DFT results

| Crystal | Space group | System | Method | Remark | Result |
|---|---|---|---|---|---|
| NbTi<sub>2</sub>CN<sub>2</sub>(0 0 1) slab | Immm | slab thickness = 9.1 Å | PBE | doubtful: it includes the strain energy of another functional's geometry | surface energy σ 2.43 J/m² |
| ordered Sn<sub>0.5</sub>Ge<sub>0.5</sub>S<sub>0.5</sub>Te<sub>0.5</sub> | R3m | Se on the Te site, on 1 of 7 sublattice sites | PET-OMat-S (machine-learned potential) | - | substitutional energy -0.28 eV |
| Ga6Te2SSe3 | P321 | - | PET-OMAD-S+D3(BJ) (machine-learned potential) | - | K<sub>0</sub> 36 GPa |
| ScSb<sub>3</sub>SeTe<sub>5</sub> | - | 2D form | r2SCAN | doubtful | valence band maximum below the vacuum level 4.93 eV |